Simulation summary

Task: estimate the harmonic transition-state theory on rev-vdW-DF2 result for the reaction cyclo[CH(SiI)CHCHCHCH]* → (Cp)* + SiI* on Si-terminated tetragonal MoSi2(112) (remark: this method missed its lab check on barriers; the surface itself rearranges; a lower minimum than the products' lies just after the saddle).
Answer: log10 of the backward rate constant in s⁻¹ (300 °C, per site at unit coverages) 9.7

Q: What does harmonic transition-state theory on r2SCAN+rVV10//rev-vdW-DF2 give for the reaction SiIOCH3* → CH3O* + SiI* on Si-terminated TaSi2(10-12) (remark: the same calculation in rev-vdW-DF2 missed its lab check on barriers)?
A: The log10 of the backward rate constant in s⁻¹ (300 °C, per site at unit coverages) is 7.0.

Task: estimate the harmonic transition-state theory on optB88-vdW//rev-vdW-DF2 result for the reaction SiH3N(C(CH3)(NCH3))(CH3)* → SiH2N(C(CH3)(NCH3))(CH3)* + H* on Ru(0001) (remark: the same calculation in rev-vdW-DF2 missed its lab check on barriers; it probably has a faster way to split; no saddle, as the path falls straight to the products; a reactant or product has no intact minimum).
Answer: log10 of the backward rate constant in s⁻¹ (300 °C, per site at unit coverages) 6.0

Q: What does harmonic transition-state theory on optB88-vdW//rev-vdW-DF2 give for the reaction H2O* + O* → 2 OH* on Si-terminated MnP-type RhSi(011) (axes b < a < c) (remark: the same calculation in rev-vdW-DF2 missed its lab check on barriers; the barrier may be too low, as DFT didn't follow the whole path)?
A: The log10 of the backward rate constant in s⁻¹ (300 °C, per site at unit coverages) is -4.3.

Q: What does harmonic transition-state theory on optB88-vdW//rev-vdW-DF2 give for AlH(N(CH3)2)* → AlH* + N(CH3)2* on the Mo(110) surface (remark: the same calculation in rev-vdW-DF2 missed its lab check on barriers; the barrier may be far too high, as the path may not begin at the reactant's lowest pose)?
A: The log10 of the backward rate constant in s⁻¹ (300 °C, per site at unit coverages) is 7.6.

Q: What does harmonic transition-state theory on RPBE//rev-vdW-DF2 give for the reaction Al(CH3)3I* + Cu* → Al(CH3)2I* + Cu(CH3)* on Al-terminated θ-CuAl2(001) (remark: only an estimate, as no saddle converged)?
A: The log10 of the backward rate constant in s⁻¹ (300 °C, per site at unit coverages) is 0.2.

Task: estimate the harmonic transition-state theory on optB88-vdW//rev-vdW-DF2 result for the reaction SiI3N(C(CH3)(NCH3))(CH3)* → Me-amd* + SiI3* on Sc/Si-terminated ScSi(010) (axes c < a < b) (Me-amd: N,N'-dimethylacetamidinate) (remark: the same calculation in rev-vdW-DF2 missed its lab check on barriers; the program warned about an electronic state; it probably has a faster way to split; only an estimate, as no saddle converged; a reactant or product has no intact minimum).
Answer: log10 of the backward rate constant in s⁻¹ (300 °C, per site at unit coverages) -15.7

Q: What does harmonic transition-state theory on r2SCAN+rVV10//rev-vdW-DF2 give for the reaction TiCpCl3* → TiCpCl2* + Cl* on Si-terminated C49-TiSi2(021) (axes a < c < b) (remark: the same calculation in rev-vdW-DF2 missed its lab check on barriers; the surface itself rearranges; DFT didn't follow the whole path)?
A: The log10 of the backward rate constant in s⁻¹ (300 °C, per site at unit coverages) is -3.9.

Task: estimate the harmonic transition-state theory on r2SCAN+rVV10//rev-vdW-DF2 result for the reaction SiHN(C(CH3)(NCH(CH3)2))(CH(CH3)2)* → iPr-amd* + SiH* on Ni/Si-terminated NiSi(111) (iPr-amd: N,N'-diisopropylacetamidinate) (remark: the same calculation in rev-vdW-DF2 missed its lab check on barriers; the saddle has no imaginary mode on a rigid slab).
Answer: log10 of the backward rate constant in s⁻¹ (300 °C, per site at unit coverages) 0.2

Task: estimate the harmonic transition-state theory on r2SCAN+rVV10//rev-vdW-DF2 result for the formation of Mo(NH)Cl4* and H* from Mo(NH2)Cl4* on the Mo/N-terminated β-Mo2N(001) slab (remark: the same calculation in rev-vdW-DF2 missed its lab check on barriers).
Answer: log10 of the backward rate constant in s⁻¹ (300 °C, per site at unit coverages) 1.4

Task: estimate the harmonic transition-state theory on r2SCAN+rVV10//rev-vdW-DF2 result for WOCl3(ads) → WOCl2(ads) + Cl(ads) on Si-terminated tetragonal WSi2(112) (remark: the same calculation in rev-vdW-DF2 missed its lab check on barriers).
Answer: log10 of the backward rate constant in s⁻¹ (300 °C, per site at unit coverages) 3.3

Task: estimate the harmonic transition-state theory on r2SCAN+rVV10//rev-vdW-DF2 result for the transfer of one CH3CH(CH2)CH3 ligand from adsorbed Al(CH3CH(CH2)CH3)2Cl to the Al/Rh-terminated RhAl(110) surface to leave adsorbed Al(CH3CH(CH2)CH3)Cl (remark: the same calculation in rev-vdW-DF2 missed its lab check on barriers).
Answer: log10 of the backward rate constant in s⁻¹ (300 °C, per site at unit coverages) 7.9 and log10 of the reaction probability per collision from the gas (300 °C) 0.0

Q: What does harmonic transition-state theory on RPBE//rev-vdW-DF2 give for the dissociation of adsorbed AlHF2 into adsorbed AlF2 and H on Ir(111) (remark: no saddle was found on the path)?
A: The log10 of the backward rate constant in s⁻¹ (300 °C, per site at unit coverages) is 12.9 and the log10 of the reaction probability per collision from the gas (300 °C) is 0.0.

Q: What does harmonic transition-state theory on RPBE//rev-vdW-DF2 give for the reaction Ir(EtCp)(cod)* → Ir(cod)* + (EtCp)* on Al/Ir-terminated IrAl(110) (cod: 1,5-cyclooctadiene) (remark: the saddle is mainly another motion than the bond's breaking)?
A: The log10 of the backward rate constant in s⁻¹ (300 °C, per site at unit coverages) is -11.8 and the log10 of the reaction probability per collision from the gas (300 °C) is -22.4.

Q: What does harmonic transition-state theory on RPBE//rev-vdW-DF2 give for the reaction Pt(CH3)2(Cp)* → Pt(CH3)2* + (Cp)* on Si-terminated PtSi(011) (axes b < a < c) (remark: a pose with a barely broken bond is lower; the barrier may be far too high, as the path may not begin at the reactant's lowest pose)?
A: The log10 of the backward rate constant in s⁻¹ (300 °C, per site at unit coverages) is 2.8.

Task: estimate the harmonic transition-state theory on rev-vdW-DF2 result for the reaction Ti(CH3CH(CH3)O)4(NH3)* → Ti(CH3CH(CH3)O)3(NH3)* + CH3CH(CH3)O* on N/Ti-terminated TiN(100) (remark: this method missed its lab check on barriers; a lower minimum than the products' lies just after the saddle).
Answer: log10 of the backward rate constant in s⁻¹ (300 °C, per site at unit coverages) 8.3